{"formula": "H abstraction from HCOOH* forming HCOO* and H* on Ru(10-15) functionalized with 1.8 acac per nm²", "case": "1.69 nm² cell, acac: acetylacetonate", "xc": "harmonic transition-state theory on r2SCAN+rVV10//rev-vdW-DF2", "remark": "the same calculation in rev-vdW-DF2 missed its lab check on clean surfaces' barriers; the barrier may be far too high, as the path may not begin at the reactant's lowest pose; any barrier to entering the layer is left out", "log10 of the reaction probability per collision from the gas (300 °C, if the layer doesn't block it)": 0.0}
{"formula": "MoO₂I₂* → MoOI₂* + O* on Mo(321) precovered with 10.8 O/nm²", "case": "surface cell area 1.11 nm²", "xc": "harmonic transition-state theory on r2SCAN+rVV10//rev-vdW-DF2", "remark": "the same calculation in rev-vdW-DF2 missed its lab check on clean surfaces' barriers; the barrier may be far too high, as the path may not begin at the reactant's lowest pose; the saddle has no imaginary mode on a rigid slab; the layer rearranges into a higher form than its reference, and a lower one may exist; may be too fast, as any rise to the separated fragments isn't counted", "log10 of the reaction probability per collision from the gas (300 °C, if the layer doesn't block it)": 0.0}
{"formula": "acac ligand detachment from Rh(acac)3* to give Rh(acac)2* + acac* on Rh(111) with Al preadsorbed at 11.4 × 10¹⁴ atoms/cm²", "case": "1.57 nm² cell, acac: acetylacetonate", "xc": "harmonic transition-state theory on rev-vdW-DF2", "remark": "this method missed its lab check on clean surfaces' barriers; the layer has a lower arrangement that the search missed; the barrier may be far too high, as the path may not begin at the reactant's lowest pose; the search may have missed a lower arrangement of the layer; the path may rise further; only an estimate, as no saddle converged; may be too fast, as any rise to the separated fragments isn't counted; further bonds break past the saddle", "log10 of the reaction probability per collision from the gas (300 °C)": -3.2}